{"compound": "Ca2CuNi3Si2", "space_group": "#156", "system": "(10-11) surface, terminated by a half-occupied layer of Ni, with Si beneath", "method": "DFT (r2SCAN)", "work function [eV]": 4.37}
{"compound": "C15 LaNi2", "system": "(100) surface, terminated by a half-occupied layer of La, with 2 Ni beneath", "method": "DFT (r2SCAN)", "work function [eV]": 2.83}
{"compound": "hexagonal GeMnNi", "system": "(10-10) surface, terminated by a half-occupied layer of Mn, with NiGe beneath", "method": "DFT (r2SCAN)", "work function [eV]": 4.27}
{"compound": "Co2Ir", "space_group": "#8", "system": "(001) surface, Ir-terminated, with Co and Co beneath", "method": "DFT (r2SCAN)", "work function [eV]": 5.04}
{"compound": "Fe2P-type GePt2", "system": "(0001) surface, Pt3Ge-terminated, with Pt3Ge2 beneath", "method": "DFT (r2SCAN)", "work function [eV]": 5.16}
{"compound": "Ge2LaNi2", "space_group": "#139", "system": "(001) surface, Ge-terminated, with 2 Ni beneath", "method": "DFT (r2SCAN)", "work function [eV]": 4.70}
{"compound": "CuHoPb", "space_group": "#186", "system": "(10-12) surface, Pb-terminated, with Ho2Cu beneath", "method": "DFT (r2SCAN)", "work function [eV]": 4.05}
{"compound": "ordered Sr0.25Ca0.75Al2", "space_group": "#160", "system": "(0001) surface, Sr-terminated, with Al beneath", "method": "DFT (r2SCAN)", "work function [eV]": 2.34}
{"compound": "Ga4Sr3", "space_group": "#71", "system": "(011) surface, terminated by a half-occupied layer of Sr, with Sr and Ga beneath", "method": "DFT (r2SCAN)", "work function [eV]": 2.51}
{"compound": "TiNiP", "space_group": "Pnma", "system": "(001) surface, ending in Ti over P", "method": "DFT (r2SCAN)", "work function [eV]": 3.76}
{"compound": "Ca4Mg3Ag", "space_group": "P4/mmm", "system": "(100) surface, ending in Mg3Ag over 4 Ca", "method": "DFT (r2SCAN)", "work function [eV]": 3.51}
{"compound": "PTi", "space_group": "#194", "system": "(0001) surface, terminated by a half-occupied layer of P, with Ti beneath", "method": "DFT (r2SCAN)", "work function [eV]": 5.31}
{"compound": "CaHg2", "space_group": "#191", "system": "(10-10) surface, Hg-terminated, with Ca beneath", "method": "DFT (r2SCAN)", "work function [eV]": 4.14}
{"compound": "C2NdNi", "space_group": "#38", "system": "(100) surface, Nd-terminated, with NiC2 beneath", "method": "DFT (r2SCAN)", "work function [eV]": 3.45}
{"compound": "ThIr2Si2", "space_group": "P4/nmm", "system": "(112) surface, ending in IrSi over Th2Ir2Si2", "method": "DFT (r2SCAN)", "work function [eV]": 4.06}
{"compound": "B3Mo", "space_group": "#166", "system": "(10-11) surface, terminated by 2 B, with Mo, 2 B and Mo beneath", "method": "DFT (r2SCAN)", "work function [eV]": 5.86}
{"compound": "Ni3Pt", "space_group": "#139", "system": "(101) surface, Ni-terminated, with Pt beneath", "method": "DFT (r2SCAN)", "work function [eV]": 4.66}
{"compound": "CuGaIrNi", "space_group": "#216", "system": "(111) surface, terminated by a half-occupied layer of Ni, with Cu beneath", "method": "DFT (r2SCAN)", "work function [eV]": 4.87}
{"compound": "antiperovskite Ba3SnO", "space_group": "Pm-3m", "system": "(111) surface, ending in Ba3Sn over O", "method": "r2SCAN+rVV10", "work function [eV]": 2.70}
{"compound": "Cu2DyGe2", "space_group": "#139", "system": "(001) surface, Dy-terminated, with Ge beneath", "method": "DFT (r2SCAN)", "work function [eV]": 2.43}
{"compound": "BaNb7O9", "space_group": "#123", "system": "(001) surface, terminated by 2 O, with Nb beneath", "method": "DFT (r2SCAN)", "work function [eV]": 3.01}
{"compound": "RuSi2", "space_group": "#64", "system": "(001) surface, Ru-terminated, with 2 Si beneath", "method": "DFT (r2SCAN)", "work function [eV]": 4.90}
{"compound": "P3STe4Y8", "space_group": "#166", "system": "(10-11) surface, terminated by a half-occupied layer of Y, with 2 Y and P2Te2 beneath", "method": "r2SCAN+rVV10", "work function [eV]": 3.36}
{"compound": "CuOSc3", "space_group": "#63", "system": "(010) surface, Sc-terminated, with 2 O beneath", "method": "DFT (r2SCAN)", "work function [eV]": 2.74}